DFT results

The recoil ejection of O from the surface of O-modified Ru(10-10) (17.4 O nm⁻² added to the bare surface) (individual trajectory of oxygen recoiling perpendicularly outward from the very top of the slab, initial kinetic energy 6.749 eV, 2 O–Ru bonds to the surface, 0 K, 0.92 nm² cell) was studied in r2SCAN molecular dynamics, where its force pulling the O back (at 6.14 fs) equals 3.94 eV/Å, its force pulling the O back (at 13.39 fs) equals 3.17 eV/Å, its force pulling the O back (at 22.59 fs) equals 2.39 eV/Å, its force pulling the O back (at 34.46 fs) equals 1.49 eV/Å, its force pulling the O back (at 49.48 fs) equals 0.77 eV/Å and its force pulling the O back (at 72.99 fs) equals 0.30 eV/Å. The recoil ejection of O from the surface of O-modified Al(100) (0.8 O nm⁻² added to the bare surface) (individual trajectory of oxygen recoiling perpendicularly outward from the very top of the slab, initial kinetic energy 9.129 eV, 3 O–Al bonds to the surface, 0 K, 1.27 nm² cell) was studied in r2SCAN molecular dynamics, where its force pulling the O back (at 5.24 fs) equals 3.81 eV/Å, its force pulling the O back (at 11.12 fs) equals 4.88 eV/Å, its force pulling the O back (at 17.1 fs) equals 3.57 eV/Å, its force pulling the O back (at 26.12 fs) equals 1.57 eV/Å, its force pulling the O back (at 36.97 fs) equals 1.01 eV/Å and its force pulling the O back (at 47.34 fs) equals 0.62 eV/Å.